DFT results

α-cristobalite SiO2(101) with 4.9 single silanols per nm², band of the Zn-O stretch of OH bonded to Zn (mixed with the Zn-O stretch of O bonded to Si and Zn; one mode per cell) at the reacting site before the step Zn-O-H* + HfCl4 → Zn-O-HfCl3* + HCl (earlier: ZnMe2 binds at O-H and loses Me as CH4, then H2O replaces the grafted group's Me with OH, releasing CH4), 1.6 nm² cell by r2SCAN+rVV10 (remark: such values missed their lab check in r2SCAN+rVV10; less sure, as it couples to atoms that were held) => harmonic frequency 671 cm^-1, harmonic wavenumber with deuterium substituted for hydrogen 658 cm^-1